Simulation summary

Within DFT-r2SCAN, BaAuSi [P2₁3] is found to have an energy of formation of -0.70 eV/atom.

Within DFT-r2SCAN, Li₂Dy₂ZrS₆ [C2/m] is found to have a volume of 21.6 Å³/atom.

Within r²SCAN+rVV10 shifted to the HSE06 gap, C₉H₁₃NO₆S [P2₁] is found to have an onset of direct absorption at 1 per μm of 5.36 eV, a theoretical onset above band gap of 0.02 eV, an onset of direct absorption at 10 per μm of 5.38 eV, a direct absorption at 589 nm of 0.00 per μm and an efficiency of an ideal solar cell 0.5 μm thick by direct absorption of 0.0 %.

Within DFT-r2SCAN, VNi₄Ru [Cmcm] is found to have an energy of formation of -0.09 eV/atom.

Pb₂NpO₅ [Immm] was studied in r²SCAN+U, where its mean Bader charge (Pb) equals 1.43 e, its mean Bader charge (Np) equals 2.81 e and its mean Bader charge (O) equals -1.13 e.

RaHf(AsO₄)₂ [C2/m] was studied in DFT-r2SCAN, where its mean electron mass equals 0.48 m_e.

NiMnTe₄ [P2/m] was studied in r²SCAN+rVV10, where its log moment slope with log volume equals 0.62 and its hydrostatic bulk modulus equals 40.8 GPa.

K2PuCl4F2 [C2/m] was studied in DFT-HSE06, where its theoretical band gap equals 2.89 eV.

Within r²SCAN+rVV10, C18H18ClNOS [P-1] is found to have an energy of formation of -0.07 eV/atom.

Within DFT-r2SCAN, CrPt₆Ga [P4/mmm] is found to have a mean Bader basin volume (Cr) of 9.4 Å³, a mean Bader basin volume (Pt) of 16.6 Å³ and a mean Bader basin volume (Ga) of 10.3 Å³.

Within r²SCAN+rVV10, SnBS3 [P21/c] is found to have a nearest neighbours (B–S) of 1.89 Å and a nearest neighbours (Sn–S) of 2.70 Å.

BaLa2In2 [P4/mbm] was studied in DFT-r2SCAN, where its site moments (La) equals 0.07 μB.